Computed values

[PBEsol ΔSCF on r2SCAN+rVV10 geometries] dehydrated amorphous SiO2 surface exposing strained silicon atoms and bearing 1.4 free OH groups per square nanometer, surface O atom (bonded to Si, and to In of the adsorbate; 0.8 Å below the adsorbate-free surface's top heavy atom) beside reacted InMe3 (split into C2H6In (on O) and CH3 (on Si)), adsorption density 0.69 nm⁻² (remark: its lab check passed, but had no case like this; one small patch, and a learned potential made the glass; the surface is metastable, as it has a lower form; other products may be lower): O 1s binding energy (referenced to the vacuum level of the adsorbate-free surface, calibrated to one measured line) = 536.14 eV, EB(O 1s) − EB(substrate O 1s) = -2.04 eV